Relaxed structures from a DFT study of an Al vacancy near the interface of SiO2 on the polar faces of Al0.25Ga0.75N

They can include metastable forms and reference structures, such as a clean host or a free molecule. Learned potentials proposed many of the starting structures, and made any amorphous part.

A periodic cell (Al39Ga118H12N150O146Si66, charge +2, net moment 1 μB), relaxed in HSE06:
531
Lattice="11.0371 11.4701 0 -11.9201 11.4701 0 0.8757 -0.6175 24.9292" pbc="T T T"
H -7.761 14.258 0.047
N 2.321 8.76 0.385
N -3.017 7.195 0.46
N -9.171 8.884 0.452
N -3.312 18.698 0.534
N 3.099 5.525 0.624
N 4.601 11.009 0.573
N -6.849 11.147 0.638
N -2.489 15.628 0.647
N -2.101 4.164 0.676
N 0.139 6.404 0.658
N -6.063 7.998 0.66
N 5.526 8.016 0.697
O -5.476 16.287 0.699
N 5.787 16.375 0.718
N 2.872 17.221 0.677
N -0.245 17.926 0.698
N -0.705 9.547 0.835
N -3.684 10.344 0.847
N 0.624 14.856 0.827
N -1.148 1.14 0.938
N 0.98 3.334 0.896
N 7.805 10.351 0.854
N -10.063 11.894 0.915
N 1.454 11.852 0.858
N -1.522 12.6 0.927
N -4.668 13.392 0.852
N 6.757 13.37 0.855
N 3.698 14.159 0.928
N -1.149 21.063 0.867
N -7.76 14.165 1.049
Ga -3.468 5.425 1.232
Ga 1.928 6.943 1.187
Ga -1.192 7.694 1.179
Ga 4.133 9.228 1.188
Ga -7.375 9.35 1.212
Ga -0.35 4.683 1.338
Ga -4.261 8.533 1.293
Ga 7.231 8.544 1.327
Al 1.08 10.024 1.262
Al -10.414 10.074 1.321
Ga 6.323 11.547 1.321
Ga 3.315 12.302 1.282
Ga -0.714 16.169 1.307
Ga -3.75 16.923 1.281
Al 4.589 17.684 1.335
Ga 1.515 18.524 1.254
Ga -1.536 19.212 1.288
Al -1.967 10.849 1.43
Ga -5.097 11.573 1.384
Ga -8.193 12.324 1.386
Al 0.183 13.115 1.447
Ga -2.867 13.866 1.397
Ga 8.534 13.874 1.411
Ga 2.376 15.464 1.389
Al 0.536 1.629 1.509
Ga 2.729 3.921 1.499
Al 9.486 10.869 1.458
Ga -5.976 14.642 1.484
Ga 5.459 14.657 1.485
N 4.5 5.834 2.954
N -3.456 5.462 3.224
N 1.88 7.015 3.213
N -1.239 7.731 3.173
N -4.323 8.505 3.243
N 4.114 9.214 3.218
N -7.362 9.257 3.216
N 1.12 9.97 3.181
N -3.75 16.924 3.226
N 4.575 17.714 3.246
N 1.559 18.502 3.243
N -1.59 19.207 3.243
N 0.679 21.464 3.227
N -0.341 4.683 3.288
N 5.477 6.354 3.334
N 7.25 8.539 3.277
N -2.02 10.799 3.301
N 9.469 10.803 3.325
N -5.13 11.572 3.316
N 6.33 11.559 3.287
N -8.192 12.34 3.334
N 3.291 12.333 3.261
N 0.209 13.116 3.309
N -2.916 13.885 3.34
N 2.394 15.484 3.329
N -0.685 16.168 3.257
N 0.589 1.603 3.357
N 2.699 3.904 3.415
N 8.516 13.877 3.352
N -5.972 14.698 3.389
N 5.469 14.689 3.396
Ga -0.688 9.496 3.84
Ga -2.123 4.215 3.927
Ga 0.071 6.494 3.861
Ga -2.987 7.233 3.879
Al -6.052 8.006 3.855
Al 5.54 8.248 3.929
Al 2.381 8.741 3.872
Al -9.073 8.77 3.891
Ga -3.799 10.274 3.917
Ga 7.699 10.334 3.93
Ga -6.893 11.029 3.938
Ga 4.565 11.051 3.909
Ga -9.972 11.8 3.917
Ga 1.523 11.79 3.859
Ga -1.564 12.588 3.921
Ga 3.688 14.135 3.929
Ga 0.638 14.904 3.931
Ga -2.408 15.659 3.93
Al 5.872 16.461 3.905
Al 2.843 17.233 3.893
Ga -0.226 17.956 3.883
Ga -3.339 18.729 3.919
Ga -1.11 20.992 3.895
Ga 0.928 3.376 3.986
Al 2.856 5.645 3.966
Ga 9.852 12.594 3.958
Ga -4.668 13.328 3.975
Ga 6.752 13.352 3.963
Ga -7.792 14.137 3.973
Al -5.304 16.299 4.001
N 3.217 5.756 5.787
N 0.181 6.451 5.835
N -2.954 7.253 5.833
N -6.056 8.037 5.768
N 5.436 8.041 5.782
N 2.41 8.732 5.797
N -0.695 9.511 5.79
N 1.507 11.808 5.804
N -5.556 16.448 5.82
N 5.884 16.451 5.801
N 2.804 17.233 5.796
N 1.976 20.219 5.814
N -1.132 20.994 5.832
N 0.979 3.44 5.904
N -2.046 4.218 5.87
N -3.843 10.318 5.867
N 7.631 10.32 5.882
N -6.867 11.02 5.893
N 4.603 11.009 5.872
N -9.976 11.821 5.85
N -1.585 12.588 5.853
N 9.87 12.587 5.884
N -4.712 13.324 5.899
N 6.746 13.312 5.897
N -7.786 14.135 5.897
N 3.678 14.122 5.868
N 0.572 14.917 5.861
N -2.453 15.691 5.867
N -0.234 17.925 5.85
N -3.373 18.724 5.858
Al 1.911 6.998 6.433
Ga 1.059 10.036 6.444
Ga -2.033 10.784 6.441
Ga 2.355 15.437 6.45
Al 1.508 18.458 6.424
Ga 0.608 1.616 6.503
Ga 2.771 3.941 6.475
Al -0.31 4.701 6.465
Ga -3.404 5.473 6.513
Ga 5.016 6.253 6.484
Ga -1.18 7.752 6.456
Ga -4.298 8.514 6.492
Ga 7.208 8.521 6.523
Al -7.323 9.261 6.456
Al 4.136 9.267 6.456
Ga 9.44 10.787 6.474
Al -5.139 11.562 6.488
Al 6.325 11.566 6.49
Ga -8.21 12.315 6.494
Ga 3.261 12.319 6.473
Ga 0.193 13.095 6.464
Ga -2.913 13.869 6.462
Ga 8.53 13.874 6.467
Ga -6.009 14.651 6.517
Ga 5.455 14.666 6.481
Al -0.705 16.171 6.46
Ga -3.792 16.95 6.55
Ga 4.578 17.727 6.495
Ga -1.584 19.222 6.476
Ga 0.631 21.507 6.477
N -0.295 4.673 8.342
N 1.934 6.963 8.318
N -0.723 16.141 8.338
N 1.501 18.436 8.322
N 0.652 1.579 8.434
N 2.815 3.923 8.395
N -1.196 7.777 8.398
N -7.289 9.239 8.364
N 4.184 9.233 8.357
N -10.401 10.098 8.433
N 1.074 10.097 8.405
N -2.028 10.772 8.373
N 9.446 10.768 8.399
N -5.147 11.587 8.377
N 6.322 11.58 8.381
N -8.238 12.364 8.439
N 3.238 12.358 8.423
N 0.221 13.051 8.404
N -2.93 13.861 8.373
N 8.537 13.858 8.38
N -6.044 14.705 8.45
N 5.429 14.703 8.433
N 2.379 15.394 8.382
N -1.628 19.244 8.415
N -3.44 5.45 8.461
N 5.066 6.247 8.465
N -6.409 6.252 8.486
N -4.336 8.489 8.453
N 7.146 8.484 8.468
N -3.869 16.919 8.478
Ga 0.117 6.467 8.942
Ga 2.385 8.766 8.911
Al 3.682 14.15 8.937
Ga -0.305 17.936 8.948
Ga 1.954 20.233 8.921
Ga 1.03 3.396 9.047
Ga -2.064 4.17 9.021
Ga 3.281 5.69 9.031
Ga -3.807 10.287 8.998
Ga 7.664 10.292 9.014
Ga -6.904 11.047 9.026
Ga 4.565 11.046 9.029
Al 1.524 11.841 9.044
Ga -1.596 12.573 8.969
Ga 9.867 12.576 8.987
Ga -4.695 13.382 9.03
Ga 6.766 13.385 9.026
Al -7.797 14.151 8.952
Ga 0.605 14.861 9.036
Ga -2.485 15.636 9.028
Ga 2.847 17.158 9.029
Ga -2.96 7.244 9.101
Al -6.045 8.011 9.148
Al 5.428 8.011 9.147
Ga -0.692 9.542 9.074
Al -9.955 11.844 9.059
Al -5.59 16.429 9.141
Al 5.884 16.426 9.132
Ga -3.388 18.717 9.121
Ga -1.132 21.013 9.093
N 2.365 8.689 10.836
N -7.826 14.201 10.783
N 3.652 14.196 10.77
N -2.04 4.107 10.927
N 0.162 6.491 10.859
N -3.773 10.295 10.912
N 7.701 10.295 10.923
N -1.612 12.589 10.867
N 9.861 12.589 10.883
N -2.478 15.579 10.931
N -0.273 17.96 10.868
N 1.928 20.159 10.853
N 0.998 3.313 10.987
N 3.212 5.73 11.005
N -2.936 7.244 11.037
N -6.936 11.028 11.005
N 4.534 11.021 11.012
N -9.918 11.863 11.004
N 1.56 11.857 10.994
N -4.656 13.389 10.971
N 6.815 13.387 10.972
N 0.558 14.779 10.978
N 2.772 17.194 11.008
N -6.125 8.079 11.134
N 5.349 8.078 11.13
N -0.642 9.583 11.067
N -5.601 16.409 11.096
N 5.88 16.402 11.091
N -3.375 18.715 11.052
N -1.084 21.053 11.086
Al 1.88 6.958 11.173
Al 1.448 18.425 11.182
Ga -0.279 4.677 11.526
Ga -2.035 10.835 11.541
Ga -5.116 11.584 11.514
Ga 6.355 11.585 11.52
Ga -8.107 12.471 11.5
Ga 3.369 12.475 11.505
Al -2.886 13.84 11.549
Ga -0.712 16.143 11.527
Al 0.552 1.541 11.56
Ga 2.754 3.898 11.65
Al -7.521 9.337 11.648
Al 3.944 9.331 11.649
Ga 1.184 10.049 11.572
Ga -10.29 10.054 11.567
Ga 9.439 10.835 11.558
Al 0.115 13.007 11.552
Al 8.583 13.843 11.555
Ga -6.09 14.555 11.58
Ga 5.382 14.554 11.577
Ga 2.316 15.363 11.644
Ga -3.313 5.409 11.661
Ga -1.142 7.742 11.735
Ga -4.251 8.543 11.674
Ga 7.224 8.545 11.682
Ga -3.752 16.88 11.668
Ga -1.576 19.21 11.749
Ga 4.977 6.223 11.804
Ga 4.541 17.687 11.796
O 4.62 13.449 13.028
O -6.829 13.465 13.033
O -8.751 9.74 13.098
O 2.665 9.691 13.1
O 0.235 0.941 13.17
H 2.817 3.81 13.173
O -0.207 12.403 13.16
O -2.598 13.599 13.237
O 8.878 13.608 13.243
H 2.368 15.255 13.167
O -0.092 5.159 13.257
H -0.933 7.86 13.252
O -4.995 11.383 13.282
O 6.496 11.407 13.287
O -0.55 16.618 13.261
H -1.372 19.319 13.268
O -2.777 5.251 13.372
O -3.946 8.912 13.44
O 7.526 8.922 13.444
O -3.238 16.718 13.385
O 4.974 6.085 13.63
O 4.544 17.503 13.62
O -2.4 11.039 13.709
O 9.08 11.045 13.721
Si -1.618 12.545 13.945
Si -3.98 10.402 14.025
Si 7.494 10.412 14.032
Si 9.859 12.555 13.951
Si -1.393 5.244 14.19
Si -1.849 16.698 14.195
Si -6.717 13.731 14.648
Si 4.761 13.734 14.642
O 2.832 19.146 14.611
O 3.275 7.703 14.717
Si -8.473 9.254 14.67
Si 2.981 9.277 14.694
O -5.549 14.869 14.821
O 5.938 14.873 14.76
O 4.354 10.078 14.896
Si 4.151 6.36 14.989
O -7.103 10.012 14.989
Si 3.699 17.81 14.956
O -8.199 14.162 15.13
O -1.303 4.01 15.222
O 3.018 5.216 15.241
O -1.398 6.559 15.17
O 3.291 14.175 15.151
O -1.763 15.456 15.219
O 2.56 16.682 15.235
O -1.844 18.004 15.189
O -0.842 1.46 15.481
O -4.553 10.468 15.547
O 6.904 10.463 15.547
O -1.285 12.918 15.478
O -6.321 12.466 15.556
O 5.173 12.485 15.566
O 1.161 3.235 15.699
O -9.654 9.504 15.745
O 0.717 14.693 15.669
Si 2.697 3.736 15.812
O 1.835 9.571 15.799
Si 5.361 10.911 15.843
Si 2.247 15.206 15.822
O -3.734 5.58 15.883
Si -6.092 10.906 15.869
O -4.169 17.017 15.932
Si -0.407 2.951 16.011
Si -0.844 14.41 15.999
Si -4.797 15.507 16.116
Si 6.679 15.535 16.052
O -6.445 6.565 16.331
Si -2.545 6.662 16.284
Si -2.989 18.109 16.304
O 5.073 6.542 16.354
O 8.579 8.226 16.523
O -2.864 8.255 16.53
O -0.613 9.694 16.649
O -1.055 21.057 16.626
O 7.698 14.476 16.721
O -3.773 14.446 16.775
Si 0.917 9.416 17.144
O 5.483 15.724 17.131
Si 0.484 20.805 17.093
O -5.973 15.712 17.214
Si 9.419 9.353 17.34
O 4.882 10.529 17.332
O 3.015 3.768 17.377
Si -2.052 9.396 17.359
O -6.518 10.592 17.393
O 2.511 15.251 17.394
O -0.862 3.039 17.574
O 8.58 10.715 17.624
O -1.273 14.52 17.568
Si 5.608 5.747 17.698
O -2.023 6.163 17.734
O -2.945 10.724 17.665
Si 5.145 17.215 17.652
O -2.452 17.65 17.765
O 1.014 7.951 17.878
O 0.637 19.359 17.855
Si -2.419 2.95 18.063
O -10.08 10.486 18.149
Si -2.816 14.421 18.093
O 1.398 10.538 18.232
O -4.566 6.264 18.478
O 6.932 6.25 18.554
Si 3.108 4.636 18.71
O 4.381 5.638 18.741
O 3.959 17.073 18.73
O -1.623 8.916 18.849
Si 2.701 16.052 18.759
O -2.11 20.339 18.841
O 1.786 5.547 18.874
Si -3.061 5.76 18.909
Si 4.904 10.976 18.881
Si -6.54 11.116 18.912
Si 7.992 11.494 18.943
O -2.974 13.049 18.906
O 8.41 13.039 18.853
Si -3.458 11.525 18.998
O -7.456 12.456 19.041
O 1.421 17.012 19.013
Si -3.463 17.231 18.956
O -2.906 4.149 19.056
O 4.006 12.315 19.071
O -3.303 15.62 19.087
Si 1.333 7.06 19.215
O 6.421 11.387 19.162
Si 0.986 18.548 19.236
O -5.035 11.525 19.259
Si -10.317 11.092 19.636
O 1.989 1.188 19.735
O 3.322 3.468 19.805
O 4.427 9.696 19.784
Si 1.224 11.075 19.765
O 2.96 14.861 19.81
O 2.582 7.773 19.947
O -7.026 9.907 19.901
Si -8.478 13.342 19.938
O 2.209 19.355 19.93
O 1.661 12.611 20.005
Si 9.9 9.834 20.146
O 11.116 10.879 20.068
Si 3.15 13.28 20.068
O 0.077 6.871 20.244
Si -1.542 9.835 20.187
O -0.31 10.868 20.192
O -2.591 6.484 20.27
O -2.847 10.764 20.294
O 8.602 10.763 20.259
O -2.945 17.914 20.336
O -0.283 18.417 20.256
Si 3.236 9.048 20.679
Si -8.259 9.189 20.684
O -9.421 10.312 20.733
O 2.111 10.2 20.796
Si -1.311 7.116 21.032
Si -1.668 18.626 21.036
O -1.44 8.706 21.316
O -1.874 20.207 21.305
O -7.91 13.229 21.448
O 3.953 13.278 21.466
O 5.328 11.105 22.133
O 3.578 8.534 22.206
O -7.891 8.77 22.214
O -1.412 6.47 22.549
Si 4.845 12.563 22.584
O -1.646 18.027 22.595
O -5.706 12.289 22.755
Si -7.059 13.111 22.754
O 2.88 4.796 23.066
O 5.928 8.326 23.125
O -3.161 15.372 23.245
O 4.937 15.752 23.178
O 0.032 4.239 23.27
O -4.15 6.386 23.333
O 1.488 7.294 23.256
O -5.465 8.887 23.256
O 6.007 13.423 23.32
O -0.459 15.786 23.274
O 2.341 16.237 23.303
O 1.134 18.818 23.261
O -1.365 1.954 23.38
O -2.703 4.202 23.393
O -1.633 13.354 23.365
O -6.789 14.69 23.428
O 1.472 0.907 23.543
O 5.513 5.629 23.512
Si 2.631 8.365 23.523
Ga 5.946 10.128 23.503
O 1.15 12.348 23.505
O -4.211 17.694 23.495
O 4.222 18.192 23.512
Ga 1.25 5.52 23.631
Si -2.569 6.763 23.644
O -2.791 8.359 23.559
O 8.717 8.373 23.559
O 10.287 10.407 23.596
Ga -5.42 10.673 23.619
O 7.64 10.799 23.574
O -3.63 10.961 23.564
Si 2.265 19.894 23.554
O -9.504 9.895 23.692
O 2.018 9.863 23.653
O -1.09 10.308 23.654
O 3.719 12.113 23.741
Ga 6.567 15.201 23.686
Ga 0.768 17.066 23.658
Si -2.713 18.349 23.744
Si -1.29 3.501 23.789
Si -5.358 7.408 23.805
O -7.932 12.211 23.792
Si -1.69 14.893 23.752
Ga -4.785 15.868 23.776
Si 3.791 16.63 23.799
Ga -0.275 0.645 23.892
Si 4.211 4.65 23.895
Ga -0.583 12.023 23.873
Si 6.319 7.07 23.975
Si -2.583 9.865 24.009
Si 8.846 9.896 24.025
Si 2.31 11.407 24.034
Si -9.307 11.431 24.099
H 0.102 9.046 24.748
H 1.526 14.199 24.733
H 1.87 2.662 24.805
H -3.761 12.735 24.759
H 7.584 12.74 24.76
H 4.671 13.573 24.844
H -0.308 20.531 24.776
